Computed values

[DFT (r2SCAN)] As substituting for Si at the Σ5 (310)[001] symmetric tilt grain boundary in diamond-cubic Si, substituting for Si 3.6 Å from the boundary plane, charge 0, one solute atom per 0.94 nm² (remark: not checked against measurements; a carrier is delocalized, so it depends on the cell's size): segregation energy relative to a substitutional site in bulk Si (negative = favorable segregation) = -0.04 eV